Simulation summary

## Ba3 Ca1 Mg1 in Cmcm
DFT-PBEsol results
lowest Γ-point phonon frequency excluding acoustic modes (imaginary reported as negative): 21.44 cm⁻¹

## Gd1 Pd2 Si1 in Pnma
SevenNet-0 (machine-learned potential) results
lowest Γ-point phonon frequency excluding acoustic modes (imaginary reported as negative): 38.18 cm⁻¹

## Ca1 Fe2 P1 Si1 in I4mm
PET-OMat-S (machine-learned potential) results
lowest Γ-point phonon frequency excluding acoustic modes (imaginary reported as negative): 199.5 cm⁻¹

## Ag1 Ba4 Ca1 in P4/mmm
PET-OMAD-S (machine-learned potential) results
lowest Γ-point phonon frequency excluding acoustic modes (imaginary reported as negative): 26.94 cm⁻¹

## Mg5 Sb1 in Cmmm
MACE-MPA-0 (machine-learned potential) results
lowest Γ-point phonon frequency excluding acoustic modes (imaginary reported as negative): 64.17 cm⁻¹

## Hf1 Pd1 Rh1 Sn1 in F4̄3m
DFT-PBEsol results
lowest Γ-point phonon frequency excluding acoustic modes (imaginary reported as negative): 67.54 cm⁻¹

## As1 Ga1 Si1 Te1 in P3m1
rev-vdW-DF2 results
lowest Γ-point phonon frequency excluding acoustic modes (imaginary reported as negative): 59.85 cm⁻¹

## Bi1 Ca1 Cu1 in P4/nmm
DFT-r2SCAN results
lowest Γ-point phonon frequency excluding acoustic modes (imaginary reported as negative): 21.58 cm⁻¹

## Mg2PdGa3 in P63/mmc
PET-OMat-S (machine-learned potential) results
lowest Γ-point phonon frequency excluding acoustic modes (imaginary reported as negative): -38.80 cm⁻¹

## Br6 Hg1 Rb1 Sc1 in P312
PET-OMAD-S (machine-learned potential) results
lowest Γ-point phonon frequency excluding acoustic modes (imaginary reported as negative): 23.17 cm⁻¹

## Al1 Co2 Si1 in P4/mmm
DFT-r2SCAN results
lowest Γ-point phonon frequency excluding acoustic modes (imaginary reported as negative): 168.9 cm⁻¹

## Al2 Ca1 Pt1 in R3m
PET-MAD-S 1.6 (machine-learned potential) results
lowest Γ-point phonon frequency excluding acoustic modes (imaginary reported as negative): 127.1 cm⁻¹

## Sn1 Ti1 Zr1 in P6̄2m
PET-MAD-S 1.6 (machine-learned potential) results
lowest Γ-point phonon frequency excluding acoustic modes (imaginary reported as negative): 85.99 cm⁻¹

## As2 Ba1 Ni1 Ti1 in I4̄m2
PET-OMat-S (machine-learned potential) results
lowest Γ-point phonon frequency excluding acoustic modes (imaginary reported as negative): 81.45 cm⁻¹

## Co2 Ga1 Ir1 in F4̄3m
MACE-MPA-0 (machine-learned potential) results
lowest Γ-point phonon frequency excluding acoustic modes (imaginary reported as negative): 139.8 cm⁻¹

## NiSb2 in Pa-3
SevenNet-0 (machine-learned potential) results
lowest Γ-point phonon frequency excluding acoustic modes (imaginary reported as negative): 47.52 cm⁻¹

## Au1 O6 Sc3 in P1̄
MACE-MPA-0 (machine-learned potential) results
lowest Γ-point phonon frequency excluding acoustic modes (imaginary reported as negative): 118.5 cm⁻¹

## Hg2 S4 Se1 Zn3 in I4̄m2
DFT-PBEsol results
lowest Γ-point phonon frequency excluding acoustic modes (imaginary reported as negative): 27.26 cm⁻¹

## MgTaNi2 in P4/mmm
PET-OMat-S (machine-learned potential) results
lowest Γ-point phonon frequency excluding acoustic modes (imaginary reported as negative): 141.7 cm⁻¹

## Ga2 Rh1 Sr6 in P6̄2m
DFT-PBEsol results
lowest Γ-point phonon frequency excluding acoustic modes (imaginary reported as negative): 47.25 cm⁻¹

## Ba1 Cu2 Mg1 in P6₃/mmc
DFT-PBEsol results
lowest Γ-point phonon frequency excluding acoustic modes (imaginary reported as negative): 41.09 cm⁻¹

## Ba2 H1 I1 O1 in C2/m
DFT-PBEsol results
lowest Γ-point phonon frequency excluding acoustic modes (imaginary reported as negative): 35.04 cm⁻¹

## WPt4 in I4/m
DFT-PBEsol results
lowest Γ-point phonon frequency excluding acoustic modes (imaginary reported as negative): 117.0 cm⁻¹

## In2 Mg2 Sr1 Zn2 in R3̄m
DFT-PBEsol results
lowest Γ-point phonon frequency excluding acoustic modes (imaginary reported as negative): 41.62 cm⁻¹

## At5 K4 Na1 in R3̄m
DFT-PBEsol results
lowest Γ-point phonon frequency excluding acoustic modes (imaginary reported as negative): 21.77 cm⁻¹

## Rh2Ni3 in Immm
PET-OMat-S (machine-learned potential) results
lowest Γ-point phonon frequency excluding acoustic modes (imaginary reported as negative): 104.7 cm⁻¹

## Rh2 Sc7 Se2 in Imm2
PET-OMat-S (machine-learned potential) results
lowest Γ-point phonon frequency excluding acoustic modes (imaginary reported as negative): 77.71 cm⁻¹

## Rb1 Sc1 Te2 in R3̄m
PET-OMat-S (machine-learned potential) results
lowest Γ-point phonon frequency excluding acoustic modes (imaginary reported as negative): 62.24 cm⁻¹

## Hf1 Sc1 Sn1 in P4/nmm
DFT-PBEsol results
lowest Γ-point phonon frequency excluding acoustic modes (imaginary reported as negative): 85.59 cm⁻¹

## HfPt2 in I4/mmm
DFT-PBEsol results
lowest Γ-point phonon frequency excluding acoustic modes (imaginary reported as negative): 89.97 cm⁻¹

## Bi1 Ca2 O6 Sc1 in P2₁/c
DFT-PBEsol results
lowest Γ-point phonon frequency excluding acoustic modes (imaginary reported as negative): 81.00 cm⁻¹

## Hf1 Mn3 Ta2 in P4/mmm
DFT-PBEsol results
lowest Γ-point phonon frequency excluding acoustic modes (imaginary reported as negative): 74.51 cm⁻¹